DFT results

LDA predicts that Mg2AsH [R-3m] has a lowest optical phonon at the zone centre (negative if imaginary) of -357.0 cm⁻¹.
r2SCAN gives barium strontium lead selenide (Ba2SrPbSe4) [P2/m] ((001)-plane biaxial strain: +0.75%) a lowest optical phonon at the zone centre (negative if imaginary) of 28.30 cm⁻¹, a mean electronic relative permittivity of 5.974 and a long-wavelength refractive index (mean over directions) of 2.444.
LDA predicts that antiperovskite SnCa3O [Pm-3m] ((110) in-plane biaxial strain of +2.25%, no out-of-plane cell relaxation) has a lowest optical phonon at the zone centre (negative if imaginary) of 101.8 cm⁻¹.
Stillinger-Weber (force field) predicts that cadmium mercury zinc selenide (CdHgZn3Se5) [Imm2] has a lowest optical phonon at the zone centre (negative if imaginary) of 42.30 cm⁻¹.
r2SCAN predicts that cesium lithium zinc sulfide (CsLiZnS2) [I-4m2] has a lowest optical phonon at the zone centre (negative if imaginary) of 63.58 cm⁻¹, a mean lattice thermal conductivity at 300 K of 2.943 W/(m K), a lattice thermal conductivity across the c axis at 300 K of 3.561 W/(m K), a lattice thermal conductivity along the c axis at 300 K of 1.708 W/(m K) and a mean lattice thermal conductivity at 300 K with a single isotope of each element of 2.995 W/(m K).
PBEsol predicts that YScTe [P4/nmm] has a lowest optical phonon at the zone centre (negative if imaginary) of 84.64 cm⁻¹, a resistivity from phonons at 300 K (in the basal plane) of 33.77 μΩ cm, a resistivity from phonons at 300 K (along c) of 60.01 μΩ cm, an electron-phonon coupling constant λ of 0.348 and an electrons' mean free path at 300 K of 4.388 nm.
PBEsol predicts that HfZr3 [Pmm2] has a lowest optical phonon at the zone centre (negative if imaginary) of 68.63 cm⁻¹, an electron-phonon coupling constant λ of 0.611 and an electrons' mean free path at 300 K of 3.516 nm.
PBEsol gives intermetallic La2PtAu [P4/mmm] a lowest optical phonon at the zone centre (negative if imaginary) of 50.95 cm⁻¹.
MACE-MPA-0 (machine-learned potential) predicts that Al5Ge [Cmmm] has a lowest optical phonon at the zone centre (negative if imaginary) of 74.32 cm⁻¹.
PBEsol gives La5Ag [P4/mmm] (+3% biaxial strain in the (110) plane) a lowest optical phonon at the zone centre (negative if imaginary) of 37.39 cm⁻¹.
r²SCAN+D3(BJ)-ATM predicts that HfBaSb2O8 [C2/m] (constrained to the BaHfAs2O8 lattice) has a lowest optical phonon at the zone centre (negative if imaginary) of -40.96 cm⁻¹, a mean electronic relative permittivity of 3.466 and a long-wavelength refractive index (mean over directions) of 1.862.
HSE06 gives titanium niobium cobalt silicide (TiNbCoSi2) [I-4m2] (at p = 7.5 GPa) a lowest optical phonon at the zone centre (negative if imaginary) of 120.1 cm⁻¹.
LC-ωPBE gives yttrium scandium indium nitride (YScIn2N4) [P4mm] a lowest optical phonon at the zone centre (negative if imaginary) of 112.7 cm⁻¹.
PET-OMat-S+D3(BJ) (machine-learned potential) predicts that CBrN [Pmmn] (at p = 4 GPa) has a lowest optical phonon at the zone centre (negative if imaginary) of 76.54 cm⁻¹.
PET-MAD-S 1.6 (machine-learned potential) gives copper indium telluride [I-42d] a lowest optical phonon at the zone centre (negative if imaginary) of 52.53 cm⁻¹.
PET-OMat-S (machine-learned potential) gives InGa3N3As [Cm] (+3% biaxial strain in the (010) plane, other dimensions held) a lowest optical phonon at the zone centre (negative if imaginary) of 77.54 cm⁻¹.